DFT results

crystal  symmetry  system  functional  remark  result
Li3Ta2NbCo3Al3  Imm2  -  WC  doubtful  electron effective mass m* 0.34 m0
KLiS  P63/mmc  -  r2SCAN meta-GGA  -  calculated widest DOS gap near the Fermi level E_F 3.363 eV; calculated HOMO-LUMO energy gap ΔE_HL 3.363 eV
RbIn4I5  -  (100)-oriented film, film thickness ~11 Å, {310}-oriented with respect to the parent cubic axes  DFT-LDA  -  IP 4.73 eV
(100) UAsTe surface  P4/nmm  8.1 Å thick film  DFT-LDA  -  work function 4.41 eV